Simulation summary

With GGA-PBEsol, we obtain for RuHfB (P6̄2m) (fixed HfFeB cell) a density of states within about 0.2 eV of the Fermi level of 0.293 states/eV per atom. With GGA-PBE, we obtain for ordered Ga₀.₅Al₀.₅Bi (P3m1) (ε_[0001] = -4.5%, uniaxial) a density of states within about 0.2 eV of the Fermi level of 0.067 states/eV per atom, an energy relative to the unstrained cell of 16.05 meV/atom and a uniaxial stress, positive in tension of -3.440 GPa. With revPBE, we obtain for FeRe₂CSn (P4/mmm) (remark: not the ground state) a density of states within about 0.2 eV of the Fermi level of 0.815 states/eV per atom, a spin polarisation near the Fermi level of -28.17 % and a largest spin moment on one atom of 1.620 μB. With GGA-PBE, we obtain for Pt4GeSi3 (R3m) a density of states within about 0.2 eV of the Fermi level of 0.234 states/eV per atom. With PBE+D3(BJ), we obtain for PtTaS₄ (P2/m) (fixed TaPtSe₄ cell) a density of states within about 0.2 eV of the Fermi level of 0.544 states/eV per atom. Calculations on RuSi2 (I4/mmm) with optB86b-vdW yield a density of states within about 0.2 eV of the Fermi level of 0.624 states/eV per atom and a mean Fermi velocity of 4.874 10⁵ m/s. With SCAN, we obtain for Al₃RhRu₄Ti₂ (P4mm) (biaxial ε∥ = -2.25%, (110) plane) a density of states within about 0.2 eV of the Fermi level of 0.449 states/eV per atom. With GGA-PBEsol, we obtain for AlCu₂Ni (P2/m) (biaxial ε∥ = +1.2%, (010) plane) a density of states within about 0.2 eV of the Fermi level of 0.450 states/eV per atom, a mean Fermi velocity of 5.326 10⁵ m/s, an energy relative to the unstrained cell of 2.268 meV/atom and a mean in-plane stress, positive in tension of 2.712 GPa. With PBE+U, we obtain for CdPr₃C (Pm3̄m) a density of states within about 0.2 eV of the Fermi level of 0.962 states/eV per atom, a spin polarisation near the Fermi level of -2.63 % and a largest spin moment on one atom of 1.995 μB. Calculations on Lu (P63/mmc) with PBEsol+U yield a density of states within about 0.2 eV of the Fermi level of 1.635 states/eV per atom and a mean Fermi velocity of 3.095 10⁵ m/s. Calculations on PbCuSTe (R3m) with DFT-LDA yield a density of states within about 0.2 eV of the Fermi level of 0.620 states/eV per atom and a mean Fermi velocity of 5.993 10⁵ m/s. With MS2, we obtain for InPb (R3̄m) a density of states within about 0.2 eV of the Fermi level of 0.446 states/eV per atom and a mean Fermi velocity of 12.57 10⁵ m/s. Calculations on SnTe (R-3m) (on the lattice of GeTe) with SCAN (remark: doubtful) yield a density of states within about 0.2 eV of the Fermi level of 0.147 states/eV per atom. With PBE+SOC, we obtain for Zr₂CN (R3̄m) (biaxial ε∥ = +1.5%, (0001) plane) a density of states within about 0.2 eV of the Fermi level of 0.252 states/eV per atom and a mean Fermi velocity of 7.957 10⁵ m/s. Calculations on Ru₄LaCe (F4̄3m) (at 12 GPa) with GGA-PBEsol (remark: doubtful) yield a density of states within about 0.2 eV of the Fermi level of 0.884 states/eV per atom. Calculations on Th₂SbPTe₂ (P4̄m2) with r²SCAN yield a density of states within about 0.2 eV of the Fermi level of 0.299 states/eV per atom.